r²SCAN+rVV10 run on slab model of the orthorhombic Pbcn ZrO2 (100) surface (free-standing, 8 cation layers), Miller indices referred to a 5.0 × 5.6 × 5.2 Å cell, clean surface (remark: not checked against measurements; the Pbcn crystal isn't quite a minimum; it may have no barrier to the lower form; only metastable) finished: mean cation Bader charge in cation layer 1 (counted from the surface, mean of both faces) = 2.57 e, mean cation Bader charge in cation layer 2 (counted from the surface, mean of both faces) = 2.66 e, mean cation Bader charge in cation layer 3 (counted from the surface, mean of both faces) = 2.68 e, mean cation Bader charge in cation layer 4 (counted from the surface, mean of both faces) = 2.68 e
r²SCAN+rVV10 run on a free-standing (100) film of 8 cation layers cut from polar orthorhombic (Pca21) HfO2, polar axis c, with 2 H2O taken up on each face per 25 Å² cell (remark: not checked against measurements) finished: mean cation Bader charge in cation layer 1 (counted from the surface, mean of both faces) = 2.65 e, mean cation Bader charge in cation layer 2 (counted from the surface, mean of both faces) = 2.66 e, mean cation Bader charge in cation layer 3 (counted from the surface, mean of both faces) = 2.66 e, mean cation Bader charge in cation layer 4 (counted from the surface, mean of both faces) = 2.66 e